r2SCAN meta-GGA predicts that a S interstitial defect in MoPt3Si4 (Pnma) has a binding energy of a single interstitial S atom of -4.19 eV, a volume change on inserting one S atom of 26.8 Å^3 and a net spin moment change of the simulation cell after inserting one sulfur atom of 0.00 μB.